DFT results

Calculations on atomic O on CO-precovered Ir(211) (9.1 CO/nm²) (1.09 nm² cell) with rev-vdW-DF2 yield a shortest bond from adsorbate O to surface Ir of 1.92 Å.